According to HSEsol, a (110)-oriented surface of tetragonal intermetallic Ir4Zn5 in I4/mmm, No. 139 (22.5 Å thick film) (remark: doubtful: it includes the strain energy of another functional's geometry) has a surface energy of 2.71 J/m².
According to DFT (PBEsol), a (100)-oriented surface of tetragonal BaIn2Te4 (barium indium telluride) in I422, No. 97 (12.7 Å thick film) has a surface energy of 0.22 J/m².
According to MACE-MPA-0 (machine-learned potential), a (0001)-oriented surface of D019 Ni3In (8.3 Å thick film) has a surface energy of 1.53 J/m².
According to PET-OMat-S (machine-learned potential), a (110)-oriented surface of tetragonal intermetallic TaFe4Al3 in P4/mmm, No. 123 (4.1 Å thick film) has a surface energy of 1.90 J/m².
At the HSE06 hybrid DFT level, a (100)-oriented surface of orthorhombic CaNi2O5 (calcium nickel oxide) in Pmmn, No. 59 (3.6 Å thick film) (remark: doubtful: it includes the strain energy of another functional's geometry) shows a surface energy of 0.50 J/m².
According to r2SCAN meta-GGA, a (100)-oriented surface of tetragonal BeAg2SnS4 (beryllium silver tin sulfide) in I-4, No. 82 (5.6 Å thick film) has a surface energy of 0.64 J/m².
At the HISS level, a (11-20)-oriented surface of rhombohedral intermetallic MgSc2Pd4Sn in R-3m, No. 166 (4.6 Å thick film) (remark: doubtful: it includes the strain energy of another functional's geometry) shows a surface energy of 1.23 J/m².
At the r2SCAN meta-GGA level, the (110) surface of SrCaHgP2 in Cmc21 (12.3 Å film) shows a surface energy of 0.98 J/m².